First-principles data

KNaNdTaO₅ (P4/nmm, #129), Ti atom occupying a Ta lattice site (Ti_Ta) | r2SCAN with HSE06 band edges | emission bandwidth at 300 K for electron capture by a center of charge 0 0.74 eV